Relaxed structures from a DFT study of these cases:
- an O vacancy with 2 N in place of 2 O beside it near the interface of amorphous Al2O3 on amorphous SiO2
- an O vacancy near the interface of amorphous Al2O3 on amorphous SiO2

They can include metastable forms and reference structures, such as a clean host or a free molecule. Learned potentials proposed many of the starting structures, and made any amorphous part.

A periodic cell (Al52N2O145Si35, charge -2), relaxed in HSE06:
234
Lattice="11 0 0 0 11 0 0 0 24.3453" pbc="T T T"
Al 2.227 8.829 0.041
Al 5.501 1.014 0.078
Al 2.556 2.821 0.102
O 4.044 9.054 0.146
O 1 2.027 0.22
Si 7.142 7.422 0.224
O 4.149 2.075 0.423
Si 8.946 5.235 0.441
O 3.307 6.024 0.476
Al 6.06 4.869 0.658
Al 0.344 0.414 0.818
O 1.728 10.3 0.757
Al 10.631 2.974 0.853
O 8.196 8.452 0.969
Al 9.929 7.829 1.084
O 9.711 1.528 1.229
O 7.746 4.38 1.169
O 6.266 6.55 1.315
O 9.608 6.151 1.639
O 2.069 8.018 1.592
O 5.398 0.233 1.672
O 2.666 3.478 1.764
Al 4.524 9.7 1.775
O 5.52 3.966 2.011
Al 2.654 6.455 2.037
Al 4.234 2.85 2.126
O 5.861 8.702 2.345
O 10.676 8.729 2.303
O 0.014 3.698 2.393
Al 7.564 9.234 2.527
Al 1.42 9.496 2.522
O 0.535 0.141 2.629
Al 8.644 1.37 2.592
O 7.671 10.929 2.799
O 1.357 5.622 2.887
O 3.253 9.993 2.909
Al 7.241 4.131 2.994
Al 10.432 5.289 3.013
O 7.193 2.313 3.12
Al 1.687 3.865 3.186
Al 5.711 7.02 3.219
Al 6.018 0.913 3.269
O 3.949 6.628 3.305
O 4.432 1.9 3.584
O 8.524 8.318 3.612
O 8.858 4.547 3.71
O 6.375 5.443 3.905
Al 0.317 1.092 4.04
O 9.641 1.684 3.989
O 1.543 2.33 4.127
Al 10.392 8.223 4.066
O 1.124 8.793 4.231
O 10.325 6.461 4.335
O 3.128 4.17 4.36
Al 3.772 10.378 4.518
O 5.498 10.798 4.587
O 6.257 8.059 4.721
Al 3.395 5.822 4.912
Al 3.168 2.363 4.966
Al 8.026 8.259 5.324
O 3.586 8.848 5.346
O 2.796 0.464 5.405
Al 9.203 2.697 5.374
Al 9.329 5.43 5.437
O 0.13 0.059 5.461
O 10.511 3.867 5.574
Al 6.474 5.422 5.702
Al 1.931 8.264 5.681
O 9.808 8.736 5.702
O 2.148 6.587 5.823
O 7.888 3.779 5.904
O 7.906 6.503 5.917
Al 5.024 8.12 5.936
O 7.828 10.008 5.945
O 4.838 6.369 5.957
Al 9.553 10.515 6.23
Al 6.321 10.82 6.193
Al 1.511 0.085 6.546
O 9.293 1.421 6.598
O 3.363 2.615 6.631
O 6.304 1.412 6.7
O 5.722 4.303 6.862
O 10.187 5.792 7.072
O 1.638 9.37 7.136
O 5.473 9.428 7.096
Al 6.854 2.952 7.182
Al 10.958 4.216 7.215
O 1.095 1.388 7.66
O 1.549 4.229 7.912
O 9.836 10.552 8.009
Al 10.323 1.391 8.141
Al 2.532 2.683 8.1
Al 4.872 4.859 8.272
O 10.076 3.212 8.371
Al 9.902 6.849 8.438
O 8.541 8.066 8.612
O 3.496 6.01 8.696
O 7.344 3.239 8.802
Al 5.429 9.722 8.839
Al 1.718 8.809 8.863
O 4.181 3.447 8.993
Al 1.797 5.621 8.969
O 5.932 6.099 8.995
Al 8.627 9.778 9.028
N 0.68 7.195 9.065
O 7.017 10.563 9.055
O 3.561 8.693 9.205
O 8.731 5.738 9.27
Al 8.784 3.947 9.386
Al 7.412 6.939 9.548
Al 4.531 7.141 9.599
O 2.428 2.022 9.818
O 5.936 8.352 9.853
O 1.714 10.296 9.908
O 4.721 10.96 9.907
O 10.588 1.109 10.022
Al 6.433 0.536 10.538
Al 3.927 2.762 10.557
O 9.209 9.966 10.646
Al 1.302 0.968 10.664
Al 3.337 10.104 10.674
O 8.007 1.286 10.849
Si 9.384 0.5 11.027
O 9.459 3.918 10.999
Al 0.647 6.757 11.003
O 5.44 2.047 11.334
O 7.503 7.308 11.323
O 2.002 7.798 11.321
Al 1.466 4.117 11.371
O 4.523 6.813 11.36
O 10.129 7.351 11.473
Al 5.93 8.367 11.726
N 3.197 3.785 11.831
O 2.651 0.346 11.923
O 6.4 10.275 11.95
O 0.767 2.465 11.996
O 4.068 9.084 11.967
Si 3.35 7.622 12.155
Si 8.817 7.138 12.318
O 7.247 3.766 12.367
Si 8.811 4.15 12.43
O 10.022 0.678 12.511
O 1.022 5.514 12.484
Si 6.138 2.699 12.723
O 8.833 5.662 12.981
Si 10.667 2.022 13.149
Si 3.468 3.489 13.438
O 6.015 7.966 13.427
Si 3.099 0.487 13.506
O 6.748 1.415 13.493
O 9.632 3.21 13.471
O 8.631 8.211 13.515
Si 6.18 10.905 13.468
O 2.945 7.032 13.599
O 5.078 3.444 13.685
O 4.596 10.973 13.794
Si 1.836 5.867 13.87
O 2.974 2.021 13.957
Si 7.239 8.458 14.313
O 2.641 4.556 14.377
O 2.042 10.68 14.444
O 0.229 1.581 14.592
O 7.016 10.062 14.556
O 0.719 6.392 14.892
Si 1.027 0.471 15.436
O 7.358 7.711 15.72
O 0.025 10.455 16.177
Si 0.043 6.497 16.34
O 9.765 5.519 16.506
O 1.887 1.198 16.584
O 10.513 7.988 16.645
Si 6.956 7.748 17.261
O 1.168 6.082 17.404
O 5.492 7.085 17.412
Si 10.737 9.408 17.366
O 8.24 1.085 17.703
O 1.614 3.531 17.7
O 7.064 9.318 17.744
O 8.291 3.933 17.913
Si 8.926 5.441 17.893
O 3.151 7.91 17.853
Si 1.851 1.971 17.975
O 7.88 6.661 18.018
O 3.5 5.351 18.248
O 9.475 9.875 18.249
Si 1.914 4.992 18.306
Si 4.231 6.804 18.347
Si 8.011 10.544 18.316
O 0.933 9.255 18.427
Si 8.094 2.476 18.599
O 3.261 1.801 18.751
O 0.729 1.288 18.949
Si 2.403 8.867 18.901
O 3.288 10.201 18.985
O 9.934 5.783 19.101
O 6.573 2.34 19.16
Si 3.443 0.574 19.791
O 1.298 5.033 19.808
O 7.34 10.894 19.761
O 9.12 2.439 19.869
O 4.656 7.019 19.901
Si 6.391 1.137 20.242
O 2.382 8.085 20.317
O 4.893 0.634 20.407
Si 10.865 5.545 20.398
Si 0.766 1.077 20.574
O 2.294 0.663 20.94
O 10.676 0.051 21.126
Si 3.677 7.498 21.116
Si 9.839 2.96 21.24
O 0.385 2.482 21.251
O 9.954 4.547 21.279
O 0.178 6.756 21.364
O 6.76 1.771 21.653
O 4.376 8.761 21.851
O 9.94 8.836 22.034
O 3.439 6.307 22.151
Si 9.894 10.397 22.411
O 9.081 2.407 22.541
Si 0.114 7.838 22.549
O 8.357 10.914 22.501
Si 7.826 1.413 22.804
O 1.578 8.45 22.848
O 2.728 4.005 23.228
Si 5.069 9.244 23.198
O 5.399 10.784 23.217
Si 3.662 5.3 23.424
O 5.242 4.898 23.515
O 6.311 8.247 23.499
O 10.528 10.632 23.835
O 8.054 6.263 23.859
O 10.623 7.299 23.974
O 7.087 1.677 24.201
O 10.025 4.256 24.204

A periodic cell (Al52N2O145Si35, charge -3, net moment 1 μB), relaxed in HSE06:
234
Lattice="11 0 0 0 11 0 0 0 24.3453" pbc="T T T"
Al 5.455 0.981 0.137
Al 2.522 2.772 0.121
Al 2.228 8.809 0.108
Si 7.118 7.439 0.217
O 0.959 1.982 0.259
O 4.064 8.974 0.268
O 3.148 5.996 0.424
O 4.132 2.076 0.498
Si 8.868 5.215 0.466
Al 5.942 4.929 0.696
O 1.781 10.294 0.838
Al 0.35 0.36 0.884
Al 10.566 2.924 0.862
O 8.139 8.415 1.089
O 7.628 4.425 1.184
O 6.125 6.621 1.19
Al 9.878 7.793 1.16
O 9.678 1.478 1.277
O 1.981 7.978 1.636
O 5.351 0.167 1.722
O 9.578 6.099 1.665
O 2.586 3.476 1.756
Al 4.471 9.652 1.928
Al 2.543 6.388 2.013
O 5.419 4.048 2.079
Al 4.166 2.892 2.187
O 10.934 3.661 2.405
O 10.595 8.632 2.441
Al 8.604 1.341 2.645
O 5.786 8.654 2.624
Al 1.386 9.407 2.643
O 0.468 0.016 2.678
Al 7.512 9.188 2.653
O 7.634 10.897 2.823
Al 7.136 4.157 3.042
O 1.312 5.576 3.001
O 7.142 2.31 3.083
Al 10.318 5.221 3.079
O 3.222 9.912 3.114
Al 1.567 3.744 3.187
Al 5.98 0.909 3.314
O 3.771 6.629 3.325
Al 5.511 7.06 3.492
O 4.424 1.927 3.623
O 8.764 4.489 3.727
O 8.381 8.282 3.808
O 6.335 5.529 3.948
Al 0.298 0.959 4.1
O 9.62 1.549 4.054
O 1.561 2.152 4.08
Al 10.324 8.111 4.189
O 2.956 4.096 4.284
O 1.095 8.662 4.326
O 10.231 6.359 4.407
O 5.538 10.767 4.616
Al 3.842 10.268 4.742
Al 3.025 5.774 4.787
Al 3.153 2.358 4.985
O 6.022 7.755 5.167
Al 9.338 2.517 5.502
O 10.681 3.663 5.535
Al 9.188 5.271 5.498
Al 7.98 8.21 5.543
O 0.24 10.953 5.543
O 2.966 0.524 5.604
O 3.578 8.728 5.566
Al 6.23 5.838 5.777
Al 1.869 8.336 5.85
O 9.813 8.652 5.83
O 4.374 5.802 5.88
O 7.92 6.461 6.01
O 1.905 6.584 6.041
O 8.253 3.73 6.115
O 7.834 9.97 6.075
Al 6.383 10.945 6.24
O 6.478 1.616 6.426
Al 9.615 10.406 6.382
O 3.374 3.043 6.606
Al 4.948 8.14 6.626
Al 1.603 0.09 6.664
O 9.432 1.252 6.703
O 5.999 4.482 6.928
O 10.197 5.664 7.034
Al 6.997 3.066 7.199
Al 10.872 4.063 7.222
O 5.342 9.86 7.161
Al 4.285 4.564 7.335
O 1.667 9.414 7.285
O 1.206 1.441 7.695
O 1.481 4.335 7.775
Al 1.743 6.08 7.809
Al 2.465 2.851 8.212
O 9.923 10.428 8.157
Al 10.41 1.282 8.279
O 10.086 3.083 8.444
O 3.414 5.987 8.356
Al 9.823 6.761 8.367
O 8.513 7.96 8.692
O 4.107 3.517 8.821
N 0.644 7.218 8.8
O 7.351 3.008 8.879
Al 5.495 9.723 8.929
O 8.649 5.556 9.121
Al 1.815 8.866 9.113
O 7.121 10.548 9.096
Al 4.586 7.057 9.199
O 3.678 8.775 9.189
Al 8.667 9.669 9.177
Al 8.779 3.782 9.474
Al 7.317 6.675 9.526
O 5.766 5.616 9.726
O 4.853 0.159 9.81
O 6.04 8.191 9.842
O 1.881 2.611 9.875
O 1.884 10.539 9.911
O 10.672 1.042 10.118
Al 4.83 4.026 10.336
Al 6.555 0.811 10.409
Al 1.373 1.167 10.724
Al 0.655 6.633 10.673
Al 3.501 10.468 10.686
O 8.193 1.421 10.788
O 9.218 9.965 10.8
O 1.854 7.943 10.904
O 9.531 3.985 11.043
Si 9.45 0.508 11.12
Al 1.701 3.922 11.14
O 5.789 2.632 11.21
O 10.15 7.327 11.197
O 4.3 6.986 11.254
O 7.555 6.976 11.335
N 3.463 4.107 11.611
Al 5.904 7.721 11.596
O 2.83 0.724 11.842
O 6.391 10.751 11.849
Si 3.125 7.909 11.914
O 3.796 9.344 11.981
O 0.88 2.489 12.127
O 1.079 5.5 12.17
Si 8.952 7.156 12.216
Si 9.043 4.302 12.521
O 10.046 0.763 12.618
O 7.46 4.102 12.612
Si 6.318 3.012 12.734
O 9.231 5.808 13.059
Si 10.755 2.083 13.244
Si 3.63 3.792 13.24
O 2.594 7.338 13.329
O 6.016 8.066 13.26
O 8.644 8.311 13.318
Si 6.25 0.197 13.363
Si 3.232 0.807 13.432
O 6.824 1.708 13.541
O 9.799 3.326 13.563
O 5.205 3.786 13.623
Si 1.752 5.979 13.595
O 4.689 0.259 13.806
O 3.104 2.353 13.842
Si 7.251 8.615 14.104
O 2.74 4.836 14.154
O 2.175 10.948 14.332
O 7.067 10.209 14.366
O 0.26 1.654 14.718
O 0.611 6.321 14.689
Si 1.16 0.541 15.432
O 7.292 7.864 15.536
O 0.263 10.389 16.11
Si 0.036 6.472 16.168
O 9.777 5.494 16.463
O 10.515 7.972 16.482
O 1.988 1.22 16.636
Si 6.935 7.855 17.087
O 1.2 6.095 17.216
Si 10.774 9.366 17.244
O 5.479 7.197 17.362
O 8.237 1.176 17.615
O 7.052 9.416 17.605
O 1.666 3.569 17.699
Si 8.913 5.531 17.831
O 7.878 6.762 17.82
O 8.26 4.026 17.945
O 3.151 8.01 17.878
Si 1.923 2.021 18.007
O 9.486 9.938 18.023
Si 1.911 5.071 18.219
O 3.495 5.45 18.22
Si 8.034 10.61 18.173
Si 4.24 6.897 18.325
O 0.825 9.113 18.438
Si 8.082 2.533 18.559
O 3.331 1.87 18.796
Si 2.317 8.877 18.937
O 0.809 1.351 19.009
O 3.059 10.287 19.048
O 6.572 2.343 19.142
O 9.876 5.958 19.061
O 1.233 5.156 19.697
O 7.431 10.907 19.664
Si 3.447 0.626 19.826
O 9.121 2.439 19.817
O 4.655 7.077 19.893
Si 6.422 1.089 20.172
O 4.95 0.489 20.288
Si 10.811 5.63 20.341
O 2.354 8.078 20.344
Si 0.828 1.177 20.64
O 2.375 0.849 21.036
Si 3.651 7.47 21.126
O 10.796 0.098 21.209
Si 9.787 3.008 21.195
O 9.874 4.596 21.161
O 0.344 2.568 21.278
O 0.16 6.734 21.426
O 6.719 1.68 21.617
O 4.324 8.684 21.956
O 9.992 8.865 22.017
O 3.391 6.219 22.089
Si 9.954 10.414 22.441
O 8.991 2.472 22.485
O 8.422 10.944 22.494
Si 0.114 7.841 22.594
Si 7.796 1.409 22.778
O 1.591 8.419 22.909
O 2.66 3.929 23.214
O 5.237 10.794 23.248
Si 5.029 9.233 23.274
Si 3.57 5.245 23.396
O 5.142 4.846 23.54
O 6.38 8.37 23.499
O 8.07 6.301 23.866
O 10.549 10.579 23.895
O 10.588 7.359 24.026
O 7.042 1.626 24.174
O 9.928 4.207 24.233

A periodic cell (Al52N2O145Si35, charge -4), relaxed in HSE06:
234
Lattice="11 0 0 0 11 0 0 0 24.3453" pbc="T T T"
Si 7.192 7.49 0.007
Al 5.404 0.933 0.093
Al 2.521 2.769 0.127
Al 2.252 8.762 0.067
O 0.977 1.964 0.237
O 4.101 8.907 0.174
Si 8.882 5.234 0.387
O 3.145 5.955 0.411
O 4.15 2.096 0.474
Al 5.883 5 0.586
Al 0.365 0.34 0.821
Al 10.581 2.907 0.841
O 6.089 6.696 0.808
O 1.769 10.25 0.757
O 7.584 4.479 1.032
O 8.156 8.41 1.007
O 9.673 1.45 1.188
Al 9.88 7.765 1.17
O 5.313 0.049 1.622
O 2.029 7.961 1.606
O 2.611 3.505 1.744
O 9.543 6.069 1.651
Al 4.497 9.495 1.87
O 5.419 4.147 2.022
Al 2.559 6.368 2.026
Al 4.201 2.956 2.144
O 10.992 3.619 2.367
O 10.633 8.66 2.386
Al 8.56 1.32 2.527
O 0.523 0.054 2.62
O 5.778 8.518 2.61
Al 7.461 9.138 2.59
Al 1.407 9.401 2.602
O 7.595 10.867 2.721
O 7.075 2.289 2.901
Al 7.15 4.156 2.878
O 1.252 5.57 2.922
O 3.235 9.839 3.011
Al 10.324 5.167 3.057
Al 5.936 0.878 3.16
Al 1.62 3.807 3.189
O 3.802 6.569 3.29
O 4.398 1.91 3.507
O 8.814 4.201 3.578
O 8.444 8.362 3.741
O 9.578 1.606 3.93
O 6.535 5.569 3.871
Al 5.454 7.102 3.872
Al 0.263 1.036 4.007
O 1.5 2.256 4.104
Al 10.304 8.201 4.15
O 3.06 4.092 4.325
O 10.136 6.411 4.318
O 1.083 8.693 4.309
O 5.482 10.834 4.503
Al 3.827 10.22 4.633
Al 3.153 2.268 4.922
Al 3.284 5.748 4.882
O 6.19 8.246 5.142
Al 9.211 2.873 5.155
O 2.8 0.394 5.367
O 0.133 0.049 5.45
O 10.573 3.994 5.485
O 4.859 6.304 5.546
Al 7.957 8.393 5.478
O 3.619 8.713 5.482
Al 9.313 5.544 5.641
Al 6.531 5.494 5.706
Al 1.945 8.195 5.752
O 9.761 8.8 5.776
O 2.087 6.495 5.884
O 8.049 4.071 5.951
O 7.917 6.618 6.037
O 7.811 10.177 6.019
Al 6.306 0.069 6.087
Al 9.53 10.652 6.21
O 6.538 1.731 6.252
Al 1.52 0.065 6.532
O 9.388 1.618 6.495
Al 5.002 8.152 6.528
O 3.415 2.559 6.581
O 5.813 4.439 6.941
Al 7.001 3.109 7.123
Al 0.072 4.266 7.142
O 10.298 5.858 7.118
O 5.211 10.12 7.065
O 1.607 9.363 7.169
O 1.14 1.41 7.625
O 1.646 4.244 7.88
O 9.823 10.71 7.981
Al 10.357 1.508 8.072
Al 2.604 2.681 8.063
O 10.179 3.321 8.345
Al 5.002 4.842 8.431
Al 9.97 6.915 8.479
O 8.627 8.141 8.636
O 3.585 5.964 8.715
O 7.469 3.234 8.767
Al 5.489 9.833 8.752
Al 1.711 8.867 8.913
O 4.289 3.368 8.995
Al 1.883 5.641 8.954
Al 8.662 9.867 9.002
N 0.74 7.213 9.098
O 7.077 10.673 9.057
O 6.043 6.03 9.196
Al 4.661 7.319 9.241
O 8.803 5.803 9.276
O 3.474 8.776 9.336
Al 8.87 4.019 9.362
Al 7.458 7.009 9.549
O 2.433 2.08 9.808
O 6.022 8.473 9.842
O 4.765 0.001 9.941
O 1.679 10.367 9.947
O 10.593 1.22 10.002
Al 6.462 0.534 10.577
Al 1.305 1.021 10.644
Al 3.968 2.722 10.568
O 9.277 10.033 10.613
Al 3.359 10.129 10.662
O 8.018 1.319 10.927
Si 9.419 0.565 11.008
O 9.465 3.948 11.002
Al 0.682 6.77 11.01
O 4.558 6.949 11.229
Al 1.54 4.136 11.346
O 7.544 7.34 11.33
O 5.479 2.051 11.389
O 1.958 7.854 11.409
O 10.164 7.36 11.496
Al 5.893 8.328 11.676
N 3.257 3.776 11.84
O 2.699 0.42 11.913
O 0.809 2.51 11.997
O 4.05 9.153 12.021
O 6.427 10.291 11.985
Si 3.383 7.66 12.09
Si 8.839 7.158 12.321
O 7.275 3.777 12.434
Si 8.833 4.174 12.437
O 10.088 0.711 12.492
O 1.063 5.505 12.488
Si 6.176 2.692 12.769
O 8.858 5.683 12.997
Si 10.71 2.06 13.134
Si 3.506 3.483 13.449
O 6.025 7.952 13.397
Si 3.131 0.502 13.491
O 9.673 3.24 13.474
O 3.043 6.995 13.545
O 8.652 8.216 13.54
Si 6.202 10.907 13.489
O 6.785 1.415 13.557
O 5.109 3.429 13.735
O 4.621 0.005 13.839
Si 1.913 5.872 13.842
O 2.988 2.027 13.985
Si 7.232 8.443 14.292
O 2.683 4.554 14.388
O 2.059 10.685 14.418
O 0.249 1.606 14.59
O 7.01 10.039 14.588
O 0.809 6.396 14.902
Si 1.041 0.472 15.4
O 7.322 7.664 15.696
O 0.029 10.445 16.126
Si 0.088 6.481 16.322
O 9.82 5.487 16.517
O 1.881 1.174 16.583
O 10.525 7.966 16.607
Si 6.964 7.707 17.24
Si 10.748 9.394 17.309
O 1.173 6.084 17.438
O 5.514 7.028 17.455
O 8.248 1.064 17.68
O 1.598 3.515 17.7
O 7.075 9.28 17.722
O 3.173 7.881 17.838
O 8.334 3.909 17.925
Si 8.97 5.423 17.899
Si 1.838 1.953 17.966
O 7.917 6.637 17.99
O 9.486 9.855 18.2
Si 1.905 4.969 18.322
O 3.493 5.317 18.261
Si 8.019 10.514 18.28
Si 4.231 6.768 18.363
O 0.95 9.247 18.364
Si 8.111 2.446 18.593
O 3.248 1.781 18.74
O 0.716 1.272 18.941
Si 2.403 8.838 18.871
O 3.29 10.171 18.962
O 6.586 2.315 19.146
O 9.941 5.779 19.136
O 7.345 10.858 19.722
Si 3.438 0.544 19.769
O 1.286 4.991 19.823
O 9.119 2.376 19.87
O 4.615 6.985 19.922
Si 6.399 1.099 20.217
O 2.337 8.056 20.283
O 4.898 0.603 20.352
Si 10.86 5.497 20.44
Si 0.755 1.027 20.562
O 2.288 0.622 20.915
Si 3.599 7.44 21.128
O 10.67 10.976 21.072
O 0.363 2.412 21.27
Si 9.817 2.891 21.259
O 9.928 4.477 21.272
O 0.183 6.656 21.465
O 6.765 1.698 21.637
O 4.327 8.658 21.888
O 9.978 8.769 22.038
O 3.307 6.2 22.081
Si 9.914 10.336 22.39
O 9.048 2.333 22.548
O 8.371 10.838 22.469
Si 0.146 7.791 22.614
Si 7.804 1.316 22.81
O 1.628 8.394 22.845
O 5.147 10.815 23.147
O 2.577 3.906 23.19
Si 5.05 9.239 23.188
O 6.494 8.505 23.318
O 5.068 4.747 23.448
Si 3.511 5.204 23.374
O 8.215 6.361 23.727
O 10.58 10.614 23.782
O 10.693 7.348 24.076
O 7.031 1.515 24.189
O 9.94 4.193 24.208

A periodic cell (Al52N2O145Si35, charge +3, net moment 1 μB), relaxed in HSE06:
234
Lattice="11 0 0 0 11 0 0 0 24.3453" pbc="T T T"
Al 2.162 8.851 -0.002
Al 5.446 1.065 0.084
Al 2.532 2.862 0.127
O 0.997 2.022 0.277
Si 7.067 7.47 0.279
O 3.986 8.911 0.278
Si 8.864 5.238 0.446
O 3.08 6.099 0.407
O 4.164 2.205 0.494
Al 5.991 4.877 0.641
O 2.196 10.556 0.639
Al 0.525 0.382 0.831
Al 10.557 2.921 0.827
O 9.717 1.444 1.235
O 7.646 4.417 1.217
Al 9.857 7.81 1.157
O 8.09 8.358 1.227
O 6.045 6.598 1.252
Al 3.726 10.242 1.527
O 1.839 8.112 1.601
O 5.159 0.258 1.718
O 9.521 6.104 1.691
O 2.617 3.543 1.808
Al 2.422 6.465 1.944
Al 4.206 2.953 2.168
O 5.436 4.164 2.152
O 10.922 3.616 2.417
Al 8.568 1.284 2.524
O 10.516 8.569 2.548
O 0.553 10.934 2.583
O 7.533 10.88 2.75
Al 7.436 9.137 2.787
Al 1.24 9.28 2.823
O 1.234 5.606 2.947
Al 7.136 4.154 3.023
Al 10.351 5.221 2.997
Al 5.444 6.84 2.977
O 5.858 8.505 3.04
O 7.145 2.304 3.071
O 3.048 10 3.134
Al 5.973 0.899 3.221
Al 1.551 3.765 3.195
O 3.687 6.58 3.277
O 4.432 2.027 3.658
O 8.769 4.398 3.773
Al 0.317 0.972 3.949
O 9.594 1.43 3.981
O 1.62 2.112 4.025
O 6.364 5.655 4.037
O 8.413 8.464 4.072
Al 10.2 8.066 4.269
O 10.18 6.333 4.352
O 2.811 4.161 4.466
O 0.965 8.636 4.473
Al 3.873 10.412 4.615
O 5.574 10.917 4.68
Al 3.06 5.845 4.805
Al 3.169 2.431 4.996
Al 9.356 2.545 5.322
O 10.803 3.517 5.42
Al 9.175 5.261 5.369
O 0.272 10.971 5.465
O 3.044 0.632 5.631
O 3.553 8.928 5.567
Al 7.877 8.33 5.749
Al 6.23 6.003 5.831
Al 1.877 8.449 5.907
O 4.369 5.857 5.984
O 8.085 6.498 6.145
O 1.97 6.715 6.14
O 6.133 7.797 6.124
O 7.958 10.148 6.111
Al 6.472 0.127 6.23
O 8.37 3.776 6.159
O 9.823 8.47 6.154
Al 9.682 10.569 6.313
Al 1.625 0.236 6.562
O 9.504 1.376 6.666
O 6.528 1.744 6.717
O 3.44 3.104 6.775
O 10.345 5.593 6.81
Al 4.74 8.598 6.792
Al 10.897 3.991 7.066
Al 7.108 3.249 7.206
O 6.058 4.675 7.151
O 5.611 10.037 7.263
Al 4.27 4.651 7.354
O 1.712 9.594 7.356
Al 9.666 7.05 7.46
O 1.24 1.535 7.676
Al 1.645 6.11 7.789
O 1.399 4.364 7.859
O 10.071 10.572 8.078
Al 10.49 1.361 8.244
Al 2.382 2.901 8.238
O 10.131 3.127 8.454
O 3.264 5.889 8.534
O 8.603 8.127 8.465
O 4.025 8.713 8.472
N 0.277 7.242 8.607
O 8.754 5.716 8.931
O 7.431 3.348 9.014
Al 2.532 9.469 8.962
Al 5.689 9.559 8.981
Al 8.866 9.745 8.989
O 4.251 3.73 9.104
O 7.308 10.316 9.346
Al 9.035 4.08 9.422
Al 7.726 6.999 9.496
O 5.098 0.084 9.705
O 6.192 7.895 9.7
Al 5.891 3.693 9.825
O 1.765 2.76 9.937
O 2.529 10.944 9.906
O 10.921 0.948 10.141
Al 3.825 5.35 10.155
Al 0.049 8.12 10.288
O 1.805 8.461 10.391
Al 6.695 0.576 10.502
O 5.624 5.309 10.511
O 9.893 9.62 10.504
Al 1.65 1.204 10.795
O 8.411 0.907 10.891
O 5.98 2.336 10.995
O 10.064 4.053 11.02
Si 9.816 0.198 11.103
O 3.908 6.926 11.095
Al 4.094 10.897 11.108
Al 0.968 3.692 11.236
O 7.79 6.759 11.239
Al 5.821 7.029 11.286
O 10.374 7.213 11.539
Si 2.913 8.099 11.621
N 2.785 4.444 11.693
O 3.754 9.388 11.828
O 3.111 1.063 12.031
O 7.628 3.872 12.049
O 5.824 10.958 11.96
O 1.52 5.207 12.137
O 0.841 2.248 12.275
Si 9.002 6.985 12.336
Si 6.402 2.921 12.49
Si 9.162 4.131 12.454
O 10.272 0.314 12.643
O 5.954 7.806 12.828
O 2.107 7.612 12.928
O 5.177 3.856 12.993
O 9.234 5.572 13.116
Si 3.597 4.049 13.261
O 8.522 8.156 13.313
Si 10.692 1.723 13.364
O 9.64 2.939 13.382
Si 6.08 0.268 13.531
O 6.819 1.742 13.496
Si 1.819 6.175 13.579
Si 3.216 1.132 13.693
Si 6.997 8.411 13.896
O 3.064 2.723 14.004
O 3.133 5.368 14.081
O 6.88 10.039 14.139
O 4.631 0.552 14.177
O 2.082 0.206 14.324
O 0.596 6.183 14.564
O 0.01 1.487 14.894
O 6.867 7.704 15.309
Si 1.078 0.472 15.592
Si 0.037 6.323 16.122
O 0.387 10.145 16.096
O 9.84 5.273 16.354
O 10.481 7.814 16.363
O 1.892 1.209 16.726
Si 6.859 7.739 16.929
O 1.289 6.008 17.055
Si 10.766 9.157 17.226
O 5.455 7.109 17.375
O 7.098 9.304 17.367
O 7.887 6.618 17.452
O 8.22 1.056 17.553
O 1.685 3.543 17.724
Si 8.889 5.386 17.69
O 8.244 3.89 17.875
O 3.184 8.039 17.923
O 9.493 9.822 17.92
Si 1.914 2.014 18.121
Si 8.032 10.475 18.071
Si 1.921 5.059 18.204
O 3.489 5.448 18.262
Si 4.237 6.889 18.371
O 0.759 8.847 18.435
Si 8.081 2.4 18.533
O 3.359 1.829 18.812
O 9.81 5.948 18.899
Si 2.261 8.828 18.976
O 0.818 1.377 19.148
O 2.807 10.318 19.118
O 6.602 2.177 19.175
O 1.164 5.221 19.623
O 7.424 10.693 19.566
O 9.149 2.319 19.768
Si 3.434 0.592 19.862
O 4.69 7.085 19.92
Si 6.434 0.867 20.133
O 4.947 0.288 20.203
Si 10.711 5.646 20.217
O 2.347 8.038 20.378
Si 0.887 1.208 20.784
O 9.789 4.583 20.996
O 2.463 0.96 21.129
Si 9.728 3.005 21.13
Si 3.67 7.475 21.125
O 10.998 6.739 21.34
O 10.992 0.045 21.438
O 0.264 2.557 21.394
O 6.731 1.32 21.63
O 4.312 8.692 21.981
O 3.389 6.238 22.09
O 9.892 8.858 22.112
O 8.824 2.623 22.41
Si 10.989 7.755 22.571
Si 10.084 10.367 22.602
O 8.649 0.053 22.81
Si 7.817 1.426 22.796
O 1.467 8.332 22.9
O 2.581 4.013 23.24
Si 4.97 9.233 23.315
O 5.104 10.804 23.339
Si 3.519 5.304 23.395
O 5.077 4.854 23.581
O 6.347 8.423 23.599
O 7.929 6.276 23.921
O 10.465 7.233 24.018
O 10.768 10.296 24.075
O 7.023 1.705 24.181
O 9.925 4.224 24.236
